formula & space group & system & method & remark & E$_{surf}$ [J m-2] & expt. \\
\hline
Al2 Y3(100) & P4$_2$/mnm & 12.4-Å-thick slab & SevenNet-0 (machine-learned potential) & - & 0.91 & - \\
hexagonal WN(11-20) & P-6m2 & 5.7-Å-thick slab & WC & doubtful: it includes the strain energy of another functional's geometry & 2.17 & - \\
Ta2O5 & Pmmn & (100) surface, 5.8 Å film & GGA-PBEsol & - & 0.76 & - \\
theta-Al$_2$O$_3$(001) & - & 21.9-Å-thick slab & GGA-PBEsol & - & 1.68 & Al2O3 (phase not stated): mean surface energy = 0.905 J/m² (polycrystal) \\
C2 Si1 Zr1(11-20) & R3m & 8.2-Å-thick slab & GGA-PBEsol & - & 1.47 & - \\
Bi2 Ca1 Mn1(100) & P4/nmm & 9.1-Å-thick slab & GGA-PBE & not the ground state & 0.47 & - \\
MoSi2-type Hf$_2$Cu(110) & - & 11.0-Å-thick slab & GGA-PBE & doubtful: it includes the strain energy of another functional's geometry & 1.95 & - \\
Si4 V1 W1(010) & Cmmm & 15.6-Å-thick slab & r2SCAN+rVV10 & doubtful: it includes the strain energy of another functional's geometry & 2.72 & - \\
LaSi2TaO8 & I-4m2 & (100) surface, 3.4 Å film & GGA-PBE & doubtful: it includes the strain energy of another functional's geometry & 0.76 & - \\
CeZnSbO & P4/nmm & (100) surface, 6.1 Å film & PET-OMat-S (machine-learned potential) & - & 0.55 & - \\
V2RuCoGe2 & Pmn21 & (100) surface, 5.7 Å film & GGA-PBEsol & - & 2.12 & - \\
rutile MgF$_2$(110) & P4$_2$/mnm & 6.5-Å-thick slab & GGA-PBEsol & - & 0.63 & - \\
hexagonal close-packed La(0001) & - & 12.1-Å-thick slab & PBE+D3(BJ) & doubtful: it includes the strain energy of another functional's geometry & 0.93 & - \\
Ge2 Si2 Ta1 Ti1(100) & C2 & 4.3-Å-thick slab & r²SCAN & - & 1.37 & - \\
Ta2AsP & Imm2 & (010) surface, 6.8 Å film & GGA-PBEsol & doubtful: it includes the strain energy of another functional's geometry & 2.71 & - \\
Bi1 Na1 S2(11-20) & R-3m & 6.1-Å-thick slab & r²SCAN & - & 0.71 & - \\
Cs2 Ni1 O2(110) & I4/mmm & 6.2-Å-thick slab & PBE+U & doubtful: it includes the strain energy of another functional's geometry & 0.15 & - \\
Fe(111) & Fm-3m & 15.7-Å-thick slab & MACE-MPA-0 (machine-learned potential) & - & 2.41 & Fe (δ, Im-3m): mean surface energy = 2.22 J/m² (high temperature, printed temperature unit doubtful) \\
In2Ga2PAs3 & R3m & (11-20) surface, 10.2 Å film & r²SCAN & doubtful: it includes the strain energy of another functional's geometry & 0.57 & - \\
N3 Ti2 Zr1(10-10) & P-3m1 & 5.3-Å-thick slab & GGA-PBEsol & - & 2.98 & - \\
Cd1 S5 Zn4(100) & I-4m2 & 3.9-Å-thick slab & GGA-PBE & - & 0.30 & - \\
Ge1 O4 Si1(010) & Cmmm & 9.2-Å-thick slab & MACE-MPA-0 (machine-learned potential) & - & 1.07 & - \\
zinc-blende AlAs(110) & - & 10.1-Å-thick slab & rSCAN & doubtful: it includes the strain energy of another functional's geometry & 0.85 & - \\
Al4 Ga1 Sb5(100) & Imm2 & 6.5-Å-thick slab & r²SCAN & doubtful: it includes the strain energy of another functional's geometry & 0.67 & - \\